We ran GGA-PBE on an isolated sheet of CeTe$_{3}$ (+2% in-plane biaxial strain) and found that its vacuum work function is 4.7 eV.

When an isolated sheet of NiO is calculated with GGA-PBEsol, the vacuum work function is 5.0 eV.